Simulation summary

The etch step (*O)(*Si)(*SiH)SiF + HF(g) + H2O(g) → (*O)(*SiH)SiF2 + *SiH + H2O(g) (HF breaking the Si-Si back bond, with H2O as the proton's relay; O inserted in one of its back bonds) on Si(100)-(2×1), with one H on each dimer atom (1.18 nm² cell) was studied in RPBE//r²SCAN+rVV10 (remark: r2SCAN+rVV10 missed its lab check on barriers; a higher saddle may lie on the way; the saddle covers only a later part of the step), where its activation energy from the adsorbed state equals 1.13 eV and its transition-state energy minus the sum of the isolated reactant energies equals 0.97 eV.
The reaction H* + H* → H2(g) (recombinative desorption) at facing atoms of two dimer rows (Si-H and Ge-H) on H-terminated Si(001)-(2×1) (2.36 nm² surface cell) was studied in HSE06-D3(BJ)//r²SCAN+rVV10 with a ωB97M-V cluster correction (remark: r2SCAN+rVV10 missed its lab check on barriers; the path was followed in a higher electronic state), where its reaction barrier equals 2.98 eV.
Within RPBE//r²SCAN+rVV10, the ligand transfer F* + BCl3 → Cl* + BFCl2, which hands Cl to a top In atom (originally bonded to 3 O and 3 F) on fluorinated bixbyite In2O3(111), with 3.4 F per nm² (1.78 nm² cell) (remark: r2SCAN+rVV10 missed its lab check on barriers; a higher saddle may lie on the way; a lower path may exist; the barrier may be largely the molecule's release from another site) is found to have an activation energy from the adsorbed state of 1.42 eV, a relative energy of the transition state, with the separated reactants as zero of 0.91 eV, a barrier for the reverse step, starting from the adsorbed products of 1.47 eV and an effective barrier including desorption, defined as the largest rise from any state to a later state of 1.42 eV.
The reaction PhCOOH → C7H5O2* + H* (by O-H scission; PhCOOH = benzoic acid) on non-crystalline Al2O3 with 7.2 surface OH groups per square nanometer (1.11 nm² supercell) was studied in optB88-vdW//r²SCAN+rVV10 (remark: r2SCAN+rVV10 missed its lab check on barriers; includes a surface proton's move; one patch of a glass that a learned potential made; other bonds change too; the slab has a lower form), where its activation barrier from the adsorbed state equals 0.33 eV.
The reaction O-H* + RuCp2 → O-Ru(C5H5)* + CpH (first ligand exchange) on hydroxylated monoclinic HfO2(-111) with 2.3 terminal and 2.3 bridging OH/nm² (1.31 nm² surface cell) was studied in rev-vdW-DF2//r²SCAN+rVV10 (remark: r2SCAN+rVV10 missed its lab check on barriers; the reference surface relaxed to a lower form), where its activation energy from the adsorbed state equals 1.80 eV, its ΔE‡ measured from the infinitely separated reactants equals 1.16 eV, its ΔE‡_rev (adsorbed products) equals 0.46 eV and its energetic span of the reaction path, desorption included (largest rise from any state to a later one) equals 2.75 eV.
Within rev-vdW-DF2//r²SCAN+rVV10, the ligand transfer F* + SiHCl(CH3)2 → Cl* + SiHF(CH3)2, which hands Cl to a top Ga atom (originally bonded to 5 F) on (01-12) GaF3 at the fivefold site (2.01 nm² surface cell) (remark: r2SCAN+rVV10 missed its lab check on barriers) is found to have an activation energy from the adsorbed state of 0.47 eV, a relative energy of the transition state, with the separated reactants as zero of -0.49 eV and a barrier for the reverse step, starting from the adsorbed products of 0.64 eV.
The etch step CH3Cl(g) → CH3 (on 1 N) + Cl (on 1 Si) (CH3Cl breaking its C-Cl bond) on clean (0001)-oriented β-Si3N4 slab (1.50 nm² surface cell) was studied in ωB97M-V//r²SCAN+rVV10 (remark: not checked against measurements; the surface is metastable, as it has a lower form), where its activation energy from the adsorbed state equals 1.11 eV, its relative energy of the transition state, with the separated reactants as zero equals -0.05 eV and its reverse reaction barrier equals 2.66 eV.
The reaction Mo(CO)5* + H2 → Mo(CO)4(H2)* + CO on amorphous Ta2O5 with 4.7 OH per nm², carrying the product of Mo(CO)6 → Mo(CO)5* + CO (1.27 nm² cell) was studied in r²SCAN+rVV10 (remark: not checked against measurements; one patch of a glass that a learned potential made; the adsorbed and transition states count from slightly different forms of the surface; the ligand could probably leave far faster unaided; the reference surface relaxed to a lower form; the saddle may be that of another motion; the slab has a lower form), where its activation barrier from the adsorbed state equals 1.07 eV.
The reaction O-H* + AlMe3 → O-AlMe2* + CH4 (first ligand exchange) on non-crystalline SiO2 bearing 4.1 surface OH groups per nm² (1.45 nm² supercell) was studied in r²SCAN+rVV10 (remark: this method missed its lab check on barriers; one patch of a glass that a learned potential made), where its activation energy from the adsorbed state equals 0.22 eV, its energy of the activated complex with the isolated reactants taken as zero equals -0.94 eV and its ΔE‡_rev (adsorbed products → TS) equals 1.61 eV.
Within ωB97M-V//r²SCAN+rVV10, the reaction SiH2Cl2(g) + H* → SiH2Cl* + HCl(g) (exchange with a surface group; the two bonds swap partners) at a surface Ge atom on H-covered Ge(001)-2×1 (2.56 nm² cell) (remark: not checked against measurements) is found to have an activation energy from the adsorbed state of 1.94 eV, a ΔE‡ measured from the infinitely separated reactants of 1.57 eV, a ΔE‡_rev (adsorbed products) of 1.33 eV and an energetic span of the reaction path, desorption included (largest rise from any state to a later one) of 1.94 eV.
The reaction MoCl4* → MoCl3* + Cl* (further dissociation; following MoCl5 → MoCl4* + Cl*; the grafted Mo is bonded to seven Co of the surface) on bare Co(0001) surface (0.84 nm² surface cell) was studied in RPBE//r²SCAN+rVV10 (remark: not checked against measurements), where its reaction barrier equals 0.14 eV, its Ea,rev equals 0.04 eV and its overall energy barrier (largest rise from any state to a later one) equals 0.14 eV.
Within RPBE//r²SCAN+rVV10, the etch step *Ir + *F → IrF(g) (the Ir is an adatom, and takes F from the terrace) on Ir(111) whose terrace holds 1.0 F atoms per nm² (1.02 nm² surface cell) (remark: not checked against measurements; another form of the site takes a further ligand with no barrier; its electronic state is in doubt; the saddle may be that of another motion) is found to have an activation energy Ea of 0.37 eV and a barrier for the reverse step, starting from the adsorbed products of 0.46 eV.
Within r²SCAN+rVV10, the ligand transfer F* + AlH(CH3)2 → H* + AlF(CH3)2, which hands H to a top Zn atom (originally bonded to 4 F and 1 O) on fluorinated wurtzite ZnO(10-10) with 11.9 F/nm² (1.34 nm² surface cell) (remark: this method missed its lab check on barriers; a lower path may exist; the surface is metastable, as it has a lower form) is found to have an activation energy from the adsorbed state of 0.52 eV, a relative energy of the transition state, with the separated reactants as zero of -1.59 eV, a barrier for the reverse step, starting from the adsorbed products of 1.13 eV and an effective barrier including desorption, defined as the largest rise from any state to a later state of 2.02 eV.
Within rev-vdW-DF2//r²SCAN+rVV10, the reaction RuCp2 → C10H9Ru* + H* (by C-H scission; RuCp2 = bis(cyclopentadienyl)ruthenium) on bare Pt(111) surface (1.07 nm² supercell) (remark: r2SCAN+rVV10 missed its lab check on barriers; a higher saddle may lie on the way; crowded by its periodic images; its electronic state is in doubt; the adsorbed molecule has a nearly broken bond) is found to have an activation barrier from the adsorbed state of 0.92 eV.
The reaction Si2H6(g) → Si2H5* + H* (dissociative adsorption) at the two atoms of one dimer (bare Si and bare Si) on clean silicon (001) 2×1 surface with one phosphorus atom in the nearest like top-layer site not bonded to the site (2.36 nm² surface cell) was studied in r²SCAN+rVV10 (remark: this method missed its lab check on barriers), where its activation energy from the adsorbed state equals 0.23 eV, its ΔE‡ measured from the infinitely separated reactants equals -0.41 eV, its Ea,rev equals 2.19 eV and its overall energy barrier (largest rise from any state to a later one) equals 0.23 eV.
Within RPBE//r²SCAN+rVV10, the reaction FC6H4NH2 → C6H5FN* + H* (by N-H scission) on bare Mo(110) (1.12 nm² cell) (remark: r2SCAN+rVV10 missed its lab check on barriers) is found to have an activation barrier from the adsorbed state of 0.86 eV and a transition-state level, with the zero of energy at the separated reactants of -0.21 eV.
Within RPBE//r²SCAN+rVV10, the reaction Ru(chd)(CO)3 → C9H7O3Ru* + H* (by C-H scission; Ru(chd)(CO)3 = tricarbonyl(1,3-cyclohexadiene)ruthenium) on bare Ru(0001) surface (1.01 nm² supercell) (remark: r2SCAN+rVV10 missed its lab check on barriers; a lower path may exist) is found to have an activation barrier from the adsorbed state of 1.18 eV and a transition-state level, with the zero of energy at the separated reactants of 0.14 eV.
The reaction H* + H* → H2(g) (recombinative desorption) at two neighbouring top atoms (Ga-H and Ga-H) on H-covered GaN(0001), strained by −3.0% in its plane (0.75 ML H coverage, 0.99 nm² surface cell) was studied in rev-vdW-DF2//r²SCAN+rVV10 (remark: r2SCAN+rVV10 missed its lab check on barriers), where its reaction barrier equals 2.48 eV and its ΔE‡_rev (adsorbed products) equals 0.38 eV.
The reaction Si-O + H2O → Si-OH + H-O of one molecule with one Si-O bond in amorphous ZrSiO4 network (one typical bond, r(Si–O) = 1.67 Å, CN(attacked Si) = 4 O, CN(leaving O) = 1 Si + 2 Zr, θ at O = 126°, 129° relative to the bond) was studied in PBE0-D3(BJ) on r²SCAN+rVV10 geometries (remark: barely checked against measurements; a learned potential made the glass; other bonds change too; probably about 0.2 eV too low, to judge by coupled cluster on molecules; the search is unsure in glasses with a metal; includes the molecule's move from another atom, where it may react more easily; the attacked bond doesn't fully break), where its activation energy relative to the molecule's lowest-energy state next to the bond equals 2.47 eV.
The reaction SiH4(g) + H* → SiH3* + H2(g) (exchange with a surface group; the molecule's Si atom gives one of its own H atoms to the leaving group, and takes the surface's) at a surface C atom on H-covered 4H-SiC(000-1) (0.98 nm² cell) was studied in rev-vdW-DF2//r²SCAN+rVV10 (remark: not checked against measurements; a higher saddle may lie on the way; an unconfirmed saddle), where its activation energy from the adsorbed state equals 2.66 eV, its energy of the activated complex with the isolated reactants taken as zero equals 2.48 eV, its ΔE‡_rev (adsorbed products → TS) equals 2.78 eV and its overall barrier for reaction and desorption, taken as the largest uphill energy difference from any earlier to any later state equals 2.66 eV.
Within r²SCAN+rVV10, the reaction N-H* + Ru(EtCp)(dmpd) → N-Ru(dmpd)* + EtCpH (Ru(EtCp)(dmpd) = (2,4-dimethylpentadienyl)(ethylcyclopentadienyl)ruthenium) on AlN(0001) with 3/4 ML NH2 and 1/4 ML NH3 on the top-layer Al atoms (1.00 nm² supercell) (remark: this method missed its lab check on barriers; crowded by its periodic images; the polar slab has an unscreened field) is found to have an activation barrier from the adsorbed state of 3.36 eV and a transition-state level, with the zero of energy at the separated reactants of 2.57 eV.
Within HSE06-D3(BJ)//r²SCAN+rVV10, the reaction Si2H6(g) → SiH3* + SiH3* (dissociative adsorption; SiH3 goes to the Ge atom and SiH3 to the Sn atom) at the two atoms of one dimer (bare Ge and bare Sn) on otherwise H-terminated Ge(001)-(2×1) (2.56 nm² surface cell) (remark: r2SCAN+rVV10 missed its lab check on barriers) is found to have an activation energy from the adsorbed state of 0.32 eV, a ΔE‡ measured from the infinitely separated reactants of -0.30 eV, an Ea,rev of 1.68 eV and an overall energy barrier (largest rise from any state to a later one) of 0.32 eV.
Within rev-vdW-DF2//r²SCAN+rVV10, the reaction MoOF5* + H2 → MoHF5(OH)* on amorphous TiO2 with 4.1 OH per nm², carrying the product of O-H* + MoF6 → O-MoF5* + HF (with that O pulled off the surface in the product's settled form) (1.46 nm² supercell) (remark: not checked against measurements; one patch of a glass that a learned potential made; the precursor's own reaction is doubtful; the reference surface relaxed to a lower form) is found to have an activation barrier from the adsorbed state of 2.21 eV, a transition-state level, with the zero of energy at the separated reactants of 2.19 eV and a ΔEr for forming the adsorbed products from the non-interacting reactants, with the surface annealed of 1.04 eV.
The reaction C=C + HF → C(F)-CH of one molecule with one C=C bond in a-C:H with 36 at.% H (modeled as C96H54) (at the bond giving the lowest saddle point located) was studied in PBE0-D3(BJ) on r²SCAN+rVV10 geometries (remark: barely checked against measurements; the glass is a bond-switching model; probably about 0.2 eV too low, to judge by coupled cluster on molecules), where its activation energy relative to the molecule's lowest-energy state next to the bond equals 1.12 eV.